Computed values

r2SCAN+rVV10 run on Mg2RhAgSb2 (I-42d) finished: modulus of rigidity = 30 GPa, elastic modulus = 80 GPa